Calculated properties

Lu3Au3Bi2Sb2 (space group I213), temperature: 600, bands: hse06, carriers: holes, doping: 19 by r2SCAN's bands fitted to HSE06's (with spin-orbit coupling) → bandgap of the input band structure (HSE06 with SOC) 0.53 eV
Sb2TeSe2 (space group P-3m1), temperature: 600, bands: hse06, carriers: holes, doping: 19 by r2SCAN's bands fitted to HSE06's (with spin-orbit coupling) → bandgap of the input band structure (HSE06 with SOC) 0.66 eV